(100)-oriented osmium diantimonide surface (space group Pnnm), slab thickness = 14.9 Å | DFT-PBEsol | surface energy 2.09 J/m2
zinc-blende CdTe (space group F-43m), (110) surface, 9.3 Å film | DFT-PBE (remark: doubtful: it includes the strain energy of another functional's geometry) | surface energy 0.19 J/m2
MgO (space group Pm-3n), (001) surface, 6.6 Å film | MACE-MPA-0 (machine-learned potential) | surface energy 2.10 J/m2; vs measured: MgO (Fm-3m): surface energy = 1.2 J/m² ((001) face, extrapolated to 0 K)
(010)-oriented Cd3HgTe4 surface (space group Cm), slab thickness = 9.2 Å | PET-OMat-S (machine-learned potential) | surface energy 0.13 J/m2
(001)-oriented tetragonal cesium perrhenate surface (space group I41/amd), slab thickness = 7.3 Å | DFT (LDA) (remark: doubtful: it includes the strain energy of another functional's geometry) | surface energy 0.19 J/m2
(11-20)-oriented delafossite PtCoO2 surface, slab thickness = 5.7 Å | PET-MAD-S 1.6 (machine-learned potential) | surface energy 2.15 J/m2
(11-20)-oriented InAuCuSb surface (space group P3m1), slab thickness = 4.3 Å | DFT-PBE | surface energy 0.60 J/m2
(010)-oriented Ba3Al2Si2 surface (space group Immm), slab thickness = 12.5 Å | DFT-PBEsol | surface energy 0.80 J/m2
(100)-oriented TaNbN surface (space group P4/nmm), slab thickness = 6.2 Å | MACE-MPA-0 (machine-learned potential) | surface energy 2.03 J/m2
(11-20)-oriented In2GaAs3 surface (space group P3m1), slab thickness = 8.6 Å | PET-OMAD-S (machine-learned potential) | surface energy 0.51 J/m2
(001)-oriented RuCoAl2 surface (space group P21), slab thickness = 9.3 Å | PET-OMat-S (machine-learned potential) | surface energy 2.05 J/m2
SnSe2 (space group I-42d), (110) surface, 8.9 Å film | PW91 (remark: doubtful: it includes the strain energy of another functional's geometry) | surface energy 0.43 J/m2
β-TaNO (space group P21/c), (001) surface, 7.7 Å film | SevenNet-0+D3(BJ) (machine-learned potential) | surface energy 1.90 J/m2
HfZrO4 (space group P21/m), (010) surface, 3.6 Å film | SevenNet-l3i5+D3(BJ) (machine-learned potential) | surface energy 1.15 J/m2
(11-20)-oriented nickel monoaluminide surface (space group R-3m), slab thickness = 8.2 Å | DFT (r2SCAN) | surface energy 1.89 J/m2
K4HgP2 (space group R-3m), (11-20) surface, 5.6 Å film | DFT (r2SCAN) (remark: doubtful: it includes the strain energy of another functional's geometry) | surface energy 0.28 J/m2